compound  symmetry  case  theory  defect formation enthalpy ΔHf [eV]
monoclinic Ba2SrB2O6  C2/m, #12  neutral boron vacancy (V(B)), 33-atom cell, from the pure elements  r2SCAN+rVV10  10.98
trigonal HfV3Al2C2  P3m1, #156  neutral carbon vacancy (Vac(C)) (next to 3 Hf and 3 V), 32-atom cell, from the pure elements  r²SCAN  2.82